DFT results

* orthorhombic YF3 in #62, rhenium substituting for yttrium: DD-RSH-CAM (remark: this charge state isn't settled) distance from the Re atom to its nearest neighbour, F (charge -4) 2.03 Å, displacement of the Re atom from the lattice site (charge -4) 1.55 Å